Relaxed structures from a DFT study of an ordered monolayer of the carboxylic acid C11H5F17O2 (R-COOH → RCOO* + ½ H2, R = 1H,1H,2H,2H-perfluorodecyl) on bare Au(111)

They can include metastable forms, forms that only their symmetry keeps from distorting, and reference structures, such as a clean host or a free molecule. Many lattices were held, and may come from another functional. Learned potentials proposed many of the starting structures, and made any amorphous part.

A slab (16 Au, 11 C, 17 F, 4 H and 2 O atoms), relaxed in rev-vdW-DF2 with the first 8 atoms held:
50
Lattice="5.7987 0 0 2.8994 5.0219 0 0 0 42" pbc="T T F"
Au 2.899 1.674 1
Au 5.799 1.674 1
Au 4.349 4.185 1
Au 7.248 4.185 1
Au 1.45 0.837 3.367
Au 4.349 0.837 3.367
Au 2.899 3.348 3.367
Au 5.799 3.348 3.367
Au 4.361 2.495 5.728
Au 2.909 5.016 5.726
Au 5.818 5.019 5.731
Au 7.243 2.517 5.773
Au 2.895 1.673 8.116
Au 5.782 1.671 8.139
Au 4.367 4.171 8.075
Au 7.243 4.197 8.157
O 5.881 1.285 10.353
O 7.617 4.333 10.376
C 5.459 0.211 10.894
H 1.854 1.239 12.185
H 3.517 3.963 12.283
C 3.015 4.946 12.318
C 1.048 0.993 12.896
H 7.918 4.811 12.945
H 6.297 1.923 13.107
F 5.409 4.43 13.905
F 3.601 1.864 14.135
C 1.674 0.486 14.178
C 2.523 1.557 14.937
F 0.695 0.025 15.032
F 1.755 2.679 15.067
F 3.82 0.023 16.204
C 3.046 1.137 16.356
F 4.967 2.556 16.352
F 1.965 0.83 17.132
C 3.881 2.231 17.115
F 3.094 3.332 17.271
F 5.202 0.7 18.384
C 4.389 1.782 18.537
F 6.276 3.247 18.583
F 3.308 1.426 19.293
C 5.183 2.889 19.323
F 4.378 3.978 19.483
F 6.516 1.38 20.618
C 5.683 2.451 20.743
F 7.563 3.954 20.856
F 4.61 2.096 21.511
C 6.466 3.551 21.535
F 5.684 4.622 21.788
F 6.865 3.018 22.713

A slab (16 Au, 11 C, 17 F, 4 H and 2 O atoms), relaxed in rev-vdW-DF2 with the first 8 atoms held:
50
Lattice="-2.8994 5.0219 0 -4.3491 -2.5109 0 0 0 42" pbc="T T F"
Au -4.349 -0.837 1
Au -1.45 -0.837 1
Au -5.799 1.674 1
Au -2.899 1.674 1
Au -2.899 -1.674 3.367
Au -4.349 0.837 3.367
Au -1.45 0.837 3.367
Au -2.899 3.348 3.367
Au -4.348 2.511 5.739
Au -1.46 2.502 5.739
Au -2.911 5.013 5.74
Au -2.882 0.008 5.797
Au -4.38 -0.859 8.114
Au -5.816 1.659 8.075
Au -2.927 1.656 8.161
Au -4.375 4.163 8.17
O -2.932 2.01 10.383
O -4.077 3.996 10.389
C -3.395 3.064 10.928
H -5.446 -0.123 12.335
C -3.097 3.259 12.408
H -2.81 4.314 12.545
H -2.356 1.269 12.897
C -2.017 2.314 12.938
H -4.043 3.124 12.961
F -3.813 -0.658 14.334
F -5.518 1.453 14.422
C -1.686 2.675 14.371
F -1.091 0.439 14.874
C -4.99 -0.788 15.037
F -2.832 2.665 15.133
F -2.466 -1.343 16.579
C -4.714 -0.537 16.562
F -4.276 0.749 16.7
F -6.99 2.242 17.066
C -3.658 -1.496 17.225
F -1.544 1.825 17.231
C -3.433 -1.237 18.762
F -4.077 2.995 18.815
F -3.004 0.05 18.926
F -5.693 1.539 19.278
F -4.624 -1.396 19.408
C -5.28 2.831 19.438
C -5.07 3.08 20.972
F -2.818 2.226 21.09
F -1.727 -0.666 21.164
F -4.448 0.84 21.603
F -6.257 2.918 21.627
C -4.037 2.126 21.661
F -3.935 2.487 22.962

A slab (16 Au, 11 C, 17 F, 4 H and 2 O atoms), relaxed in rev-vdW-DF2 with the first 8 atoms held:
50
Lattice="-2.8994 5.0219 0 -4.3491 -2.5109 0 0 0 42" pbc="T T F"
Au -4.349 -0.837 1
Au -1.45 -0.837 1
Au -5.799 1.674 1
Au -2.899 1.674 1
Au -2.899 -1.674 3.367
Au -4.349 0.837 3.367
Au -1.45 0.837 3.367
Au -2.899 3.348 3.367
Au -2.881 -0.006 5.747
Au -1.462 2.529 5.726
Au -0.013 -0.006 5.753
Au -4.381 2.519 5.787
Au -4.357 -0.797 8.085
Au -5.809 1.683 8.141
Au -2.901 1.68 8.1
Au -1.464 -0.799 8.182
O -6.096 1.543 10.349
O -4.022 4.318 10.418
C -2.868 4.191 10.94
H -5.114 0.999 12.486
C -2.808 4.253 12.463
H -4.053 -2.223 12.712
H -3.794 4.003 12.877
C -6.054 0.848 13.038
H -1.983 2.295 12.955
F -3.568 0.408 14.488
C -5.81 1.174 14.497
F -5.355 2.478 14.612
F -5.169 -1.054 14.975
C -4.753 0.238 15.168
F -2.636 3.6 15.209
F -2.254 -0.334 16.717
C -4.503 0.467 16.7
F -4.077 1.753 16.866
F -3.876 -1.781 17.189
F -5.691 0.299 17.349
C -3.447 -0.497 17.358
C -3.226 -0.253 18.899
F -3.876 3.964 18.946
F -2.792 1.03 19.075
F -5.501 2.515 19.402
F -4.42 -0.412 19.539
C -2.18 -1.218 19.568
C -1.966 -0.985 21.105
F -2.611 3.183 21.204
F -1.525 0.289 21.312
F -4.237 1.79 21.71
F -3.15 -1.159 21.76
C -3.827 3.075 21.778
F -3.72 3.422 23.083

A slab (20 Au, 11 C, 17 F, 4 H and 2 O atoms), relaxed in rev-vdW-DF2 with the first 10 atoms held:
54
Lattice="-1.4497 7.5328 0 -4.3491 -2.5109 0 0 0 42" pbc="T T F"
Au -4.349 -0.837 1
Au -1.45 -0.837 1
Au -2.899 1.674 1
Au -4.349 4.185 1
Au -1.45 4.185 1
Au -2.899 -1.674 3.367
Au -4.349 0.837 3.367
Au -1.45 0.837 3.367
Au -2.899 3.348 3.367
Au -1.45 5.859 3.367
Au -2.87 -0.02 5.742
Au -5.775 4.994 5.711
Au -4.322 2.471 5.754
Au -1.436 2.489 5.793
Au -2.85 4.985 5.751
Au -4.313 -0.941 8.137
Au -2.893 1.565 8.14
Au -4.332 4.169 8.098
Au -1.44 4.121 8.177
Au -2.857 6.638 8.154
O -3.159 1.773 10.343
O -1.1 4.357 10.402
C -4.286 1.945 10.909
H -4.189 3.518 12.296
C -4.234 2.416 12.36
H -2.111 1.972 12.528
F -3.286 -0.392 12.62
H -5.183 2.172 12.859
C -3.018 1.931 13.152
C -3.196 0.513 13.66
F -0.869 0.09 13.884
H -2.864 2.577 14.027
F -3.613 5.247 14.292
F -4.379 0.412 14.374
C -2.034 0.071 14.609
C -3.599 6.194 15.284
F -1.286 5.675 15.545
F -1.956 1.012 15.6
F -3.321 -1.402 15.977
F -3.036 3.53 16.288
C -2.428 5.841 16.28
F -4.83 1.09 17.081
C -2.67 4.542 17.13
F -2.255 6.871 17.155
C -1.423 4.058 17.955
F -3.687 4.789 18.001
F -2.343 1.887 18.328
F -5.264 2.608 18.649
F -3.974 -0.754 18.844
C -1.733 2.918 18.983
C -0.484 2.324 19.716
F -2.566 3.396 19.951
F -4.187 0.768 20.419
F -0.917 1.371 20.574

A slab (20 Au, 11 C, 17 F, 4 H and 2 O atoms), relaxed in rev-vdW-DF2 with the first 10 atoms held:
54
Lattice="-1.4497 7.5328 0 -4.3491 -2.5109 0 0 0 42" pbc="T T F"
Au -4.349 -0.837 1
Au -1.45 -0.837 1
Au -2.899 1.674 1
Au -4.349 4.185 1
Au -1.45 4.185 1
Au -2.899 -1.674 3.367
Au -4.349 0.837 3.367
Au -1.45 0.837 3.367
Au -2.899 3.348 3.367
Au -1.45 5.859 3.367
Au -2.862 -0.027 5.747
Au -4.309 2.515 5.745
Au -1.417 2.488 5.711
Au -5.779 4.986 5.795
Au -2.875 5.014 5.757
Au -4.348 -0.833 8.148
Au -4.323 4.143 8.143
Au -1.382 4.127 8.096
Au -2.852 1.651 8.154
Au -2.907 6.673 8.182
O -4.029 4.298 10.343
O -2.965 6.327 10.415
C -3.425 5.259 10.928
H -2.771 2.973 12
C -3.232 5.061 12.429
H -1.357 3.937 12.516
C -2.433 3.769 12.682
H -4.238 4.978 12.875
H -2.728 5.936 12.858
F -2.244 0.968 13.678
F -0.494 2.259 14.109
C -2.643 3.271 14.095
F -3.979 2.948 14.276
C -1.798 2.011 14.454
F -2.334 4.252 15.015
F -0.215 -0.111 15.53
F -2.339 -0.716 15.777
C -1.83 1.598 15.97
C -1.363 0.12 16.238
F -3.102 1.728 16.443
F -1.02 2.46 16.649
F -5.378 3.028 17.389
F -3.181 5.026 17.604
C -1.099 -0.2 17.755
C -2.182 5.836 18.057
F -4.418 -1.929 18.19
F -2.227 0.124 18.453
F -4.662 1.269 19.33
F -2.417 3.148 19.398
C -1.971 5.511 19.576
C -1.52 4.04 19.873
F -5.366 3.824 20.097
F -3.144 5.717 20.242
F -1.432 3.889 21.215

A slab (20 Au, 11 C, 17 F, 4 H and 2 O atoms), relaxed in rev-vdW-DF2 with the first 10 atoms held:
54
Lattice="-1.4497 7.5328 0 -4.3491 -2.5109 0 0 0 42" pbc="T T F"
Au -4.349 -0.837 1
Au -1.45 -0.837 1
Au -2.899 1.674 1
Au -4.349 4.185 1
Au -1.45 4.185 1
Au -2.899 -1.674 3.367
Au -4.349 0.837 3.367
Au -1.45 0.837 3.367
Au -2.899 3.348 3.367
Au -1.45 5.859 3.367
Au -2.866 -0.026 5.741
Au -1.422 2.489 5.713
Au -4.317 2.515 5.751
Au -5.779 4.984 5.791
Au -2.88 5.009 5.757
Au -4.35 -0.839 8.134
Au -2.858 1.649 8.147
Au -1.388 4.124 8.108
Au -4.325 4.138 8.162
Au -2.908 6.667 8.16
O -4.043 4.338 10.38
O -2.991 6.375 10.39
C -3.451 5.321 10.936
H -1.097 5.306 12.274
C -3.276 5.206 12.445
H -3.43 4.159 12.726
H -1.862 6.817 12.782
C -1.906 5.723 12.897
H -4.075 5.798 12.923
F -1.741 3.075 13.892
F -4.093 1.459 14.165
C -1.602 5.43 14.356
C -1.034 3.994 14.629
F -4.991 3.803 14.811
F -2.723 5.619 15.136
F -0.558 1.268 15.672
C -1.094 3.544 16.131
F -3.246 0.119 16.252
F -2.398 3.246 16.401
C -4.55 -0.204 16.49
F -5.047 2.072 16.925
F -4.321 5.322 17.545
F -2.02 7.016 17.809
C -4.659 -0.67 17.99
C -4.032 -2.089 18.251
F -1.616 1.788 18.368
F -4.021 0.259 18.762
F -3.659 3.351 19.36
C -5.175 5.165 19.759
F -1.388 5.327 19.838
C -4.744 3.696 20.086
F -2.705 -1.558 20.163
F -0.49 0.426 20.498
F -4.429 3.627 21.4

A slab (24 Au, 11 C, 17 F, 4 H and 2 O atoms), relaxed in rev-vdW-DF2 with the first 12 atoms held:
58
Lattice="-4.3491 7.5328 0 -4.3491 -2.5109 0 0 0 42" pbc="T T F"
Au -4.349 -0.837 1
Au -1.45 -0.837 1
Au -5.799 1.674 1
Au -2.899 1.674 1
Au -7.248 4.185 1
Au -4.349 4.185 1
Au -2.899 -1.674 3.367
Au -4.349 0.837 3.367
Au -1.45 0.837 3.367
Au -5.799 3.348 3.367
Au -2.899 3.348 3.367
Au -4.349 5.859 3.367
Au -5.811 5.011 5.727
Au -2.919 5.024 5.73
Au -4.35 -2.482 5.764
Au -2.911 0.006 5.763
Au -4.348 2.507 5.757
Au -1.463 2.503 5.801
Au -5.878 1.722 8.141
Au -2.993 1.69 8.139
Au -5.784 6.648 8.095
Au -4.395 -0.857 8.166
Au -7.254 4.18 8.174
Au -4.381 4.21 8.185
O -2.917 1.336 10.328
O -3.946 -0.714 10.37
C -3.258 0.235 10.872
H -5.223 6.694 11.371
H -6.424 5.468 11.88
C -5.964 6.432 12.148
C -2.697 -0.009 12.265
F -3.277 5.286 12.542
H -2.268 0.928 12.644
H -3.501 -0.346 12.935
F -4.935 3.943 13.155
C -4.237 5.07 13.5
C -5.224 6.283 13.461
F -4.483 7.428 13.717
F -5.93 1.237 14.012
F -6.12 6.144 14.495
F -3.278 2.462 14.636
C -2.565 3.586 14.947
C -3.535 4.823 14.884
F -7.171 3.432 15.2
F -4.28 -0.222 15.546
F -4.505 4.631 15.824
F -1.649 1.01 16.14
C -6.243 0.866 16.361
C -5.288 -0.379 16.455
F -5.517 1.982 16.662
F -7.016 5.772 17.112
F -2.879 3.225 17.291
F -4.378 7.053 17.739
C -4.64 -0.599 17.866
C -3.698 -1.847 17.975
F -3.895 0.497 18.193
F -1.274 1.749 18.797
F -7.555 5.642 19.235

A slab (24 Au, 11 C, 17 F, 4 H and 2 O atoms), relaxed in rev-vdW-DF2 with the first 12 atoms held:
58
Lattice="5.7987 5.0219 0 -2.8994 5.0219 0 0 0 42" pbc="T T F"
Au 0 1.674 1
Au -1.45 4.185 1
Au 1.45 4.185 1
Au 4.349 4.185 1
Au 0 6.696 1
Au 2.899 6.696 1
Au 0 3.348 3.367
Au 2.899 3.348 3.367
Au -1.45 5.859 3.367
Au 1.45 5.859 3.367
Au 4.349 5.859 3.367
Au 2.899 8.37 3.367
Au 1.394 2.517 5.739
Au 1.392 7.548 5.746
Au 4.296 7.542 5.733
Au -0.031 5.008 5.752
Au 2.843 5.019 5.766
Au 5.722 5.02 5.772
Au -0.073 1.722 8.148
Au -0.09 6.701 8.084
Au 2.844 6.766 8.112
Au -1.523 4.217 8.162
Au 1.37 4.239 8.175
Au 4.286 4.249 8.173
O 3.986 3.838 10.359
O 1.699 3.979 10.408
C 2.839 3.685 10.897
H -0.405 6.08 11.281
H 1.025 1.816 11.961
C -0.798 6.672 12.127
C 2.834 3.001 12.256
F -1.229 3.793 12.38
H 0.972 7.882 12.584
H 2.311 3.642 12.98
F -2.811 4.995 13.381
C -0.597 5.852 13.384
C -1.506 4.582 13.47
F 0.723 5.432 13.467
F 3.541 6.74 13.831
F -0.835 6.622 14.498
F -0.066 3.203 14.758
C -1.333 3.716 14.77
C 3.452 7.545 14.933
F 2.19 8.062 15
F 2.759 4.641 15.383
F -1.47 4.527 15.857
F 4.944 6.115 16.136
C 3.7 6.669 16.221
C 2.664 5.505 16.438
F 1.406 6.03 16.474
F 1.945 2.593 17.003
F 3.654 7.487 17.312
F 4.127 4.135 17.751
C 2.877 4.684 17.758
C 1.859 3.514 17.983
F 0.591 3.978 18.041
F 2.762 5.52 18.831
F 2.157 2.92 19.161

A slab (24 Au, 11 C, 17 F, 4 H and 2 O atoms), relaxed in rev-vdW-DF2 with the first 12 atoms held:
58
Lattice="5.7987 5.0219 0 -2.8994 5.0219 0 0 0 42" pbc="T T F"
Au 0 1.674 1
Au -1.45 4.185 1
Au 1.45 4.185 1
Au 4.349 4.185 1
Au 0 6.696 1
Au 2.899 6.696 1
Au 0 3.348 3.367
Au 2.899 3.348 3.367
Au -1.45 5.859 3.367
Au 1.45 5.859 3.367
Au 4.349 5.859 3.367
Au 2.899 8.37 3.367
Au 1.415 2.52 5.713
Au -0.041 5.043 5.709
Au 2.868 5.04 5.747
Au 5.755 5.032 5.773
Au 4.304 7.542 5.781
Au 1.427 7.553 5.788
Au 1.385 4.203 8.05
Au 4.376 4.263 8.144
Au -0.038 6.725 8.116
Au 0.018 1.733 8.192
Au -1.442 4.248 8.194
Au 2.937 6.765 8.171
O 3.776 4.234 10.306
O 2.538 6.164 10.314
C 2.873 5.015 10.754
H 1.872 2.521 10.996
H 1.028 4.888 11.799
C 2.048 4.494 11.925
C 2.046 2.961 11.993
F -2.129 5.305 12.046
F -0.299 2.779 12.335
H 0.114 7.604 12.355
C 0.933 2.494 12.905
H 2.443 4.928 12.856
C 0.964 0.964 13.221
F 2.475 8.302 13.452
F -0.68 5.689 13.691
F 4.466 5.817 13.831
F 0.991 3.173 14.104
C -0.08 0.471 14.283
C 2.837 8.97 14.589
F -1.697 3.586 14.94
F 1.685 6.268 15.016
F 0.156 1.136 15.448
F 3.487 3.821 15.358
C 1.863 8.541 15.751
C 1.923 7.017 16.134
F 0.623 4.293 16.578
F 3.176 6.735 16.597
F -0.372 6.856 16.805
F 2.165 9.251 16.875
C 0.893 6.59 17.239
C 0.928 5.076 17.632
F 2.141 4.723 18.112
F 1.135 7.305 18.376
F 0.005 4.873 18.602
